formula  symmetry  functional  result
palladium indium antimonide Pd6In2Sb  P-62m, no. 189  DFT (r2SCAN)  palladium 4d density of states at the Fermi energy per eV per palladium atom 0.23; indium 5s density of states at the Fermi energy per eV per indium atom 0.11; indium 5p density of states at the Fermi energy per eV per indium atom 0.32; antimony 5s density of states at the Fermi energy per eV per antimony atom 0.077; antimony 5p density of states at the Fermi energy per eV per antimony atom 0.47
Tl2S5  P212121  r²SCAN+rVV10 shifted to the HSE06 gap  long-wavelength limit of the optical refractive index n∞ 2.63; high-frequency relative permittivity 6.92; RI at 589 nm 2.92; Δn(λ → ∞) 0.113; birefringence Δn at 589 nm 0.142; threshold energy for direct absorption of 1 per micrometer 2.56 eV
sodium thallium vanadium chloride Na3Tl3VCl8  R-3m, no. 166  r²SCAN+U+rVV10 shifted to the HSE06 gap  no(589 nm) 1.85; index of refraction for c-polarized light (589 nm) 1.93
intermetallic EuYbSn  P63/mmc, no. 194  DFT (r2SCAN)  absorptive part of the interband relative permittivity at 3 eV 10; absorptive part of the interband relative permittivity at 5 eV 7.4
intermetallic Y4Co3  P-3, no. 147  DFT (r2SCAN)  dNN(Co–Co) 2.25 Å; Y–Co nearest-neighbor distance 2.82 Å
CsRbPtTe2  Imm2  r²SCAN + spin-orbit coupling  valence-band spin-splitting energy 14 meV; linear spin-splitting coefficient for holes 0.34 eV Å; conduction-band spin splitting Δc 8 meV
C2LuO6Tl  C2/c, no. 15  DFT (r2SCAN)  average Tl Bader charge 0.84 e; average Lu Bader charge 2.33 e; average C Bader charge 2.39 e; average O Bader charge -1.33 e
intermetallic Hf3Zn2Ga2  Immm, no. 71  DFT (r2SCAN)  reflectance dip wavelength 390 nm; dip reflectance 40 %
Zn2InSb2  I4/mmm  r²SCAN+rVV10  absorption cross section per unit volume of a small sphere in water from 400 to 700 nm 9.2 μm²/μm³; absorption cross section per unit volume of a small sphere in water from 700 to 1350 nm 7.4 μm²/μm³
gallium neptunium chloride GaNpCl4  R-3m, no. 166  r²SCAN+rVV10  unsigned on-site spin magnetic moment (Np, w/ SOC) 3.57 μB; total ms (with SOC) 3.88 μB per formula unit
Rb2KVCl6  C2/m  r²SCAN+U+rVV10  V–Cl nearest-neighbor distance 2.39 Å; K–Cl nearest-neighbor distance 2.96 Å; Rb–Cl nearest-neighbor distance 3.31 Å
barium yttrium antimonide Ba2YSb2  Ibam, no. 72  r²SCAN+rVV10  DOS at the Fermi level 0.40 per eV per atom
Y5Ru4Rh  P4/mmm  DFT (r2SCAN)  C11 213 GPa; C12 72.3 GPa; C13 71.0 GPa; C33 214 GPa; C44 39.3 GPa; C66 38.9 GPa
NiPd6In  P4/mmm  DFT (r2SCAN)  Ni–Pd nearest-neighbor distance 2.70 Å; dNN(Pd–Pd) 2.70 Å; Pd–In nearest-neighbor distance 2.78 Å
ScMgCu2  P4/mmm  DFT (r2SCAN)  bulk resistivity times mean free path along the axis where the product is largest 10.3 ×10⁻¹⁶ Ω m²
LaZr2F11  Ibam  DFT (r2SCAN)  C11 187 GPa; C12 67.0 GPa; C13 50.3 GPa; C22 154 GPa; C23 66.7 GPa; C33 93.5 GPa